## a single Hf adatom on Rh(100)
r2SCAN+rVV10 results
remark: the program warned about an electronic state
adatom–Rh bond length (shortest) at the most stable site: 2.50 Å
height h at the preferred adsorption site, above the top atom of the clean surface: 1.67 Å
q_Bader at the most stable adsorption site: 1.40 e
abs(ms) of the adatom from Hirshfeld partitioning, lowest-energy adsorption site: 0.00 Bohr magnetons